Within r²SCAN+rVV10, Ce1 Sc1 Se4 Tl2 (space group P2/m) is found to have a conduction-band density-of-states effective mass of 1.4 m₀, an effective density of states in the conduction band at 300 K of 4e+19 cm^-3, a CB1–CB2 separation within the CBM spin channel of 0.03 eV, a ΔE from CBM to opposite-spin CBM of 0.06 eV, an effective mass of a hole (m*h) of 44 m₀ and a density of states effective mass of holes of 12 m₀.